Simulation summary

| Formula | Space group | Method | Remark | ΔH_mix relative to YPdCdGe₂ (I4̄m2) and YPdHgGe₂ (I4̄m2) [meV per atom] |
|---|---|---|---|---|
| Y2Pd2CdHgGe4 | C222 | hybrid DFT (HSE06) | doubtful: the cell and its end members may not have kept one structure | 1.696 |